First-principles data

Compound	Case	Functional	Remark	Base-10 logarithm of the per-site net rate in s⁻¹ at 250 °C, assuming no competing reactions	Base-10 logarithm of the per-site net rate in s⁻¹ at 400 °C, assuming no competing reactions	Base-10 logarithm of the per-site net rate in s⁻¹ at 550 °C, assuming no competing reactions
a-SiO2 slab with 4.1 surface OH per nm²	reaction O-H* + MoCl5 → O-MoCl4* + HCl at a full inhibitor layer of butyl(dimethylamino)dimethylsilane (bound by SiMe2(nBu)(NMe2) + H* → SiC6H15* + C2H7N; 2.1 per nm²), less one molecule per cell,, supercell area 1.45 nm², p_gas = 10 Pa	transition-state theory on optB88-vdW//r²SCAN+rVV10	not checked against measurements; one patch of a glass that a learned potential made; the slab has a lower form; with estimated vibrations	0.8	0.3	0.1